Computed values

| Compound | Symmetry | System | Theory | Remark | Result |
|---|---|---|---|---|---|
| (201) MgZr8 surface | Cmcm, no. 63 | - | r²SCAN | - | surface energy 1.79 J/m² |
| Y6BiS3 | P21/m | - | r²SCAN | - | shear modulus 37 GPa; Young's modulus 94 GPa |
| CoGaGe | P21/m | (100) surface, no spin | r²SCAN | - | surface energy 0.81 J/m² |
| (101) Sc5GeTe5 surface | C2/m, no. 12 | - | r2SCAN+rVV10 | - | work function 4.01 eV |
| MgBe2N2 | P-3m1 | neutral Mg vacancy, Mg-rich | r²SCAN | - | formation energy 5.00 eV |
| Ba2SnSb3 | Pnma, no. 62 | - | r2SCAN+rVV10 | - | theoretical band gap 0.00 eV |
| Ga15Mo8AsO48 | Fmm2, no. 42 | - | r2SCANh | - | density 6.01 g/cm³; energy above competing phases 71 meV/atom |
| LuNiP | P63/mmc | (10-13) surface, no spin | r²SCAN | - | surface energy 1.75 J/m² |
| AlPO4 | Cmcm, no. 63 | - | HSE | - | theoretical least direct gap 7.42 eV |
| (110) NiRhBe2 surface | Fm-3m, no. 225 | no spin | r²SCAN | - | surface energy 2.64 J/m² |
| SrCuZn(PO4)2 | P-1, no. 2 | - | r²SCAN | the magnetic order is undecided | magnetic moment 0.00 μB per atom |
| ScNb2Al4 | I4/mmm, no. 139 | - | r²SCAN | - | elongation of the equilibrium shape 1; flatness of the equilibrium shape 1.07; share of the equilibrium shape on its main form of face 26 %; mean surface energy of the equilibrium shape 1.93 J/m²; formation energy of a 5 nm particle -0.174 eV per atom; sphericity of the equilibrium shape 0.97 |
| Cu2ZnSiTeSe3 | P1 | - | HSE | - | theoretical band gap 1.76 eV |
| LaCrSb3 | Pbcm, no. 57 | - | r2SCAN+rVV10 | - | volume 25.9 Å³ per atom |
| FeCuSb | P4/nmm, no. 129 | - | r²SCAN | - | density 8.37 g/cm³; energy above competing phases 45 meV/atom; cohesive energy 3.66 eV/atom; states at Fermi level 0.38 per eV per atom |
| (0001) GaS surface | R-3m, no. 166 | - | r2SCAN+rVV10 | - | surface energy 0.13 J/m² |